With r²SCAN+rVV10, we obtain for SiH2I2 on GaN(0001) with the top Ga atoms 75% NH2- and 25% NH3-covered (molecular adsorption, coverage 0.95 nm⁻²) (remark: the slab has an unscreened polarization field) a net Bader charge on the adsorbate of 0.02 e and a vacuum level shift on adsorption of -0.02 eV. Calculations on Si2Cl6 adsorbed on Co/Si-terminated CoSi(100) precovered with 20.5 Co per nm² (1.17 nm² cell) with rev-vdW-DF2 (remark: it may split as it lands) yield a net Bader charge on the adsorbate of -0.16 e, a work function change on adsorption of -0.84 eV and a highest harmonic wavenumber of the adsorbate of 560 cm-1. With r²SCAN+rVV10, we obtain for PH3 on hexagonal La2O3(0001) after fluorination, bearing 15.0 F per square nanometre (molecular adsorption, coverage 0.83 nm⁻²) (remark: one of several forms of this termination; the surface is metastable, as it has a lower form) a net Bader charge on the adsorbate of 0.07 e and a vacuum level shift on adsorption of -0.57 eV. Calculations on Si2H6 on the wurtzite ZnO (10-10) surface, bare (molecular adsorption, coverage 0.75 nm⁻²) with r²SCAN+rVV10 (remark: at best metastable, as a reacted form is lower in r2SCAN+rVV10; some Bader basins are ill defined) yield a net Bader charge on the adsorbate of 0.07 e. With rev-vdW-DF2, we obtain for (CH3)3CNH2 on Ru(0001) with 2.9 preadsorbed CH2CHCH2 per nm² (in-plane cell area 1.02 nm²) a net Bader charge on the adsorbate of 0.07 e, a work function change on adsorption of -0.65 eV and a highest harmonic wavenumber of the adsorbate of 3367 cm-1. With rev-vdW-DF2, we obtain for CCHCHCHCHC on the (100) surface of iridium a net Bader charge on the adsorbate of -0.89 e, a work function change on adsorption (one adsorbate per 1.19 nm²) of -0.74 eV and a highest harmonic wavenumber of the adsorbate of 2979 cm-1. Calculations on CH3C(CH3)OH on the (111) surface of platinum with rev-vdW-DF2 yield a net Bader charge on the adsorbate of 0.17 e, a work function change on adsorption (one adsorbate per 1.29 nm²) of -0.59 eV and a highest harmonic wavenumber of the adsorbate of 3460 cm-1. Calculations on MoBr2 adsorbed on Mo(110) already carrying 6.2 Br adatoms per square nanometre (in-plane cell area 1.12 nm²) with rev-vdW-DF2 yield a net Bader charge on the adsorbate of -0.35 e, a work function change on adsorption of 0.59 eV and a highest harmonic wavenumber of the adsorbate of 250 cm-1. Calculations on atomic oxygen adsorbed on the Rh(211) surface with 1.7 preadsorbed acetylacetonate ligands per nm² (1.78 nm² cell, acac: acetylacetonate) with rev-vdW-DF2 yield a net Bader charge on the adsorbate of -0.72 e, a work function change on adsorption of 0.10 eV and a highest harmonic wavenumber of the adsorbate of 540 cm-1. Calculations on CH2N(CH2)CH2 adsorbed on η2-CuAl(001) terminated by Al and Cu (axes b < c < a) with rev-vdW-DF2 yield a net Bader charge on the adsorbate of -1.32 e, a work function change on adsorption (one adsorbate per 1.23 nm²) of -0.33 eV and a highest harmonic wavenumber of the adsorbate of 3036 cm-1. With rev-vdW-DF2, we obtain for HCl adsorbed on Al/Co-terminated CoAl(110) precovered with 7.7 Cl per nm² (0.91 nm² cell) a net Bader charge on the adsorbate of -0.01 e, a work function change on adsorption of 0.21 eV and a highest harmonic wavenumber of the adsorbate of 2736 cm-1. With rev-vdW-DF2, we obtain for the H adatom on F-precovered, Al-terminated Al3Ta(110) (17.2 F/nm²) (in-plane cell area 1.4 nm²) (remark: the surface itself rearranges; the layer rearranges into a lower form than its reference; the layer has a lower arrangement that the search missed; may include a further rebuilding of the surface; the layer is metastable) a net Bader charge on the adsorbate of -0.76 e, a work function change on adsorption of -0.08 eV and a highest harmonic wavenumber of the adsorbate of 1766 cm-1. Calculations on WF6 adsorbed on graphite(0001) (coverage 0.77 per nm², intact) with r²SCAN+rVV10 yield a net Bader charge on the adsorbate of -0.19 e and a work function change on adsorption of 0.88 eV. Calculations on CH2 adsorbed on Si-terminated IrSi(011) (axes b < a < c) precovered with 8.9 CH3 per nm² (in-plane cell area 1.57 nm²) with rev-vdW-DF2 (remark: the layer has a lower arrangement that the search missed) yield a net Bader charge on the adsorbate of -0.25 e, a work function change on adsorption of -0.03 eV and a highest harmonic wavenumber of the adsorbate of 3063 cm-1. Calculations on MoO2Cl2 on Si-terminated Mo3Si(110) with 14.8 H atoms per nm² preadsorbed (in-plane cell area 1.35 nm²) with rev-vdW-DF2 (remark: the layer rearranges into a higher form than its reference, and a lower one may exist; an adsorbed state may be short-lived) yield a net Bader charge on the adsorbate of -2.58 e, a work function change on adsorption of 0.12 eV and a highest harmonic wavenumber of the adsorbate of 683 cm-1. Calculations on Ti(CH3)Cl3 adsorbed on Al-terminated γ-TiAl(110) precovered with 3.7 CH3CH(CH2)CH3 per nm² (in-plane cell area 1.37 nm²) with rev-vdW-DF2 (remark: the layer rearranges into a higher form than its reference, and a lower one may exist; may include a further rebuilding of the surface) yield a net Bader charge on the adsorbate of -1.64 e, a work function change on adsorption of 0.40 eV and a highest harmonic wavenumber of the adsorbate of 3054 cm-1.